{"compound": "molybdenum", "space_group": "Im-3m, cubic", "system": "pair of substitutional tungsten (replacing molybdenum) and interstitial hydrogen atoms, 108-site cell, d_pair = 2.88 Å, 2 host neighbors in common, CN(H–Mo) = 4", "method": "r2SCAN", "remark": "not checked against measurements", "binding energy (positive for attraction) [eV]": -0.015}